Simulation summary

- Mg2Rh2Zn3Pb (space group P63/mmc, no. 194): DFT (r2SCAN) shear modulus G 15 GPa, elastic modulus (E) 41 GPa
- GdRu2B2 (space group Fddd, no. 70): DFT (r2SCAN) shear modulus G 59 GPa, elastic modulus (E) 160 GPa
- GdRu2Si2 (space group I4/mmm, no. 139): DFT (r2SCAN) shear modulus G 86.8 GPa, elastic modulus (E) 220 GPa
- DyB2O4Cl (space group P-1, no. 2): r2SCAN+rVV10 shear modulus G 43 GPa, elastic modulus (E) 108 GPa
- W3FeB4 (space group Pmm2, no. 25): DFT (r2SCAN) shear modulus G 198 GPa, elastic modulus (E) 493 GPa
- CuNbS2 (space group P-6m2, no. 187): DFT (r2SCAN) shear modulus G 37 GPa, elastic modulus (E) 100 GPa
- MgPdCuIn (space group F-43m, no. 216): DFT (r2SCAN) shear modulus G 37 GPa, elastic modulus (E) 99 GPa
- Cs3AuPb4 (space group Pmmn, no. 59): r2SCAN+rVV10 shear modulus G 7 GPa, elastic modulus (E) 18 GPa
- Eu2AsI (space group R-3m, no. 166): DFT (r2SCAN) shear modulus G 21.7 GPa, elastic modulus (E) 52 GPa
- MoCrBH (space group P4/mbm, no. 127), nonmagnetic calculation: DFT (r2SCAN) shear modulus G 151 GPa, elastic modulus (E) 387 GPa
- Zr3Ni3Zn3H2 (space group P-62m): DFT (r2SCAN) shear modulus G 56 GPa, elastic modulus (E) 150 GPa
- Li2Ti2WOF14 (space group I41/a): r2SCAN+rVV10 shear modulus G 21 GPa, elastic modulus (E) 52 GPa
- Nb2VGeB4 (space group P-6m2, no. 187): DFT (r2SCAN) shear modulus G 145 GPa, elastic modulus (E) 363 GPa
- LaCoGe (space group P4/nmm, no. 129): DFT-PBE shear modulus G 31.9 GPa, elastic modulus (E) 81 GPa
- ilmenite-type NiMnO3: DFT-PBE shear modulus G 98 GPa, elastic modulus (E) 252 GPa
- cubic rhenium trioxide: DFT (r2SCAN) shear modulus G 139 GPa, elastic modulus (E) 355 GPa [lab value: shear modulus 110.4 GPa (cubic, 300 K, Hill average from single-crystal elastic constants, ultrasonic pulse)]
- TlAgCdSe2 (space group P3m1, no. 156): r2SCAN+rVV10 shear modulus G 9.9 GPa, elastic modulus (E) 27.3 GPa
- MgBe2P2 (space group P-3m1, no. 164): DFT (r2SCAN) shear modulus G 64 GPa, elastic modulus (E) 157 GPa
- TaRu3C (space group Pm-3m, no. 221): DFT (r2SCAN) shear modulus G 158 GPa, elastic modulus (E) 405 GPa
- CdBeTe2 (space group Pna21): DFT (r2SCAN) shear modulus G 24 GPa, elastic modulus (E) 62 GPa
- Ti5MoSb2 (space group P42/mcm, no. 132): DFT (r2SCAN) shear modulus G 50 GPa, elastic modulus (E) 134 GPa
- Sc6OsTe2 (space group P-62m, no. 189): DFT (r2SCAN) shear modulus G 18 GPa, elastic modulus (E) 51 GPa
- Rh2O3(II)-type aluminum oxide: DFT (r2SCAN) shear modulus G 164.3 GPa, elastic modulus (E) 406 GPa [lab value: Al2O3 (phase not stated): Young's modulus 390 GPa (fiber); Al2O3 (α, R-3c): shear modulus 152 GPa (99.5% purity commercial ceramic)]
- Na12O5Cl2 (space group I4/mmm, no. 139): r2SCAN+rVV10 shear modulus G 21 GPa, elastic modulus (E) 51 GPa
- Mg2Pt2Pb (space group P4/mbm): DFT (r2SCAN) shear modulus G 34 GPa, elastic modulus (E) 92 GPa
- TlZrSe2 (space group P63/mmc, no. 194), nonmagnetic calculation: DFT (r2SCAN) shear modulus G 18 GPa, elastic modulus (E) 49 GPa
- Lu3TlN (space group Pm-3m, no. 221): DFT (r2SCAN) shear modulus G 76.4 GPa, elastic modulus (E) 184 GPa
- NaCrSe2 (space group R-3m, no. 166): DFT (r2SCAN) shear modulus G 35 GPa, elastic modulus (E) 85 GPa
- V6PtAu (space group Pm-3, no. 200): DFT (r2SCAN) shear modulus G 100 GPa, elastic modulus (E) 253 GPa
- CaMn2Bi2 (space group P-3m1, no. 164): DFT (r2SCAN) shear modulus G 23.3 GPa, elastic modulus (E) 59 GPa
- Sc2Ni3Be (space group P63/mmc): DFT (r2SCAN) shear modulus G 64 GPa, elastic modulus (E) 166 GPa
- monoclinic sodium yttrium chloride (space group P21/c, no. 14): DFT (r2SCAN) shear modulus G 10.8 GPa, elastic modulus (E) 28 GPa